Crystal	Case	Method	Remark	Result
Ni(EtCp)2 adsorbed on Al/Ni-terminated NiAl(110) precovered with 21.9 Ni per nm²	slab cell with a surface area of 1.64 nm²	optB88-vdW//rev-vdW-DF2	the same calculation in rev-vdW-DF2 missed its lab check on clean surfaces; the program warned about an electronic state	binding energy to the surface (negative if bound) -2.42 eV
Si2Cl6 adsorption on GaN(0001) covered by NH2 on 0.75 and NH3 on 0.25 of the top Ga atoms	associative (non-dissociative) adsorption at 0.95 nm⁻²	RPBE-D3//r2SCAN+rVV10	not checked against measurements; the slab has an unscreened polarization field; at best metastable, as a reacted form is lower in r2SCAN+rVV10	ΔE_ads (negative means binding) -0.46 eV
PH3 adsorbed on zinc-blende ZnS(110) bearing a 1:1 H2S:top-Zn layer in which one third of the H2S is dissociated into SH and H	associative (non-dissociative) adsorption at 0.82 nm⁻²	r2SCAN+rVV10	not checked against measurements	ΔE_ads (negative means binding) -0.31 eV
adsorbate cyclo[C(CH2CH3)CH2CH2CH2CH] on a RuAl(110) slab with Al and Ru both in the terminating layer	-	r2SCAN+rVV10//rev-vdW-DF2	the same calculation in rev-vdW-DF2 missed its lab check; the slab's lower magnetic state isn't used	binding energy to the surface (negative if bound) -1.60 eV; formation energy referenced to gas-phase CH4 and H2 5.05 eV
SiH3(NMe2) adsorbed on AlN(0001), with OH on three in four of the top Al atoms and H2O on the rest	associative (non-dissociative) adsorption at 1.00 nm⁻²	ωB97M-V//r2SCAN+rVV10	not checked against measurements; the slab has an unscreened polarization field; the surface is metastable, as it has a lower form; at best metastable, as a reacted form is lower in r2SCAN+rVV10	ΔE_ads (negative means binding) -0.56 eV
PH3 on hydroxylated α-Al2O3 (0001) with 5.1 on-top OH and 5.1 bridging OH groups per nm²	associative (non-dissociative) adsorption at 0.73 nm⁻²	RPBE-D3//r2SCAN+rVV10	not checked against measurements	ΔE_ads (negative means binding) -0.34 eV
Al(CH3)2Cl adsorbed on the CH3-precovered (6.6 nm⁻²), Al/Co-terminated CoAl(110) surface	slab cell with a surface area of 0.91 nm²	RPBE//rev-vdW-DF2	the same calculation in rev-vdW-DF2 missed its lab check on clean surfaces; the layer rearranges into a higher form than its reference, and a lower one may exist; an adsorbed state may be short-lived	binding energy to the surface (negative if bound) 1.20 eV
Si2H6 on Ru(10-15) with 8.9 preadsorbed O atoms per nm²	slab cell with a surface area of 1.35 nm²	r2SCAN+rVV10//rev-vdW-DF2	the same calculation in rev-vdW-DF2 missed its lab check on clean surfaces; it may split as it lands; the search may have missed a lower arrangement of the layer	binding energy to the surface (negative if bound) -1.40 eV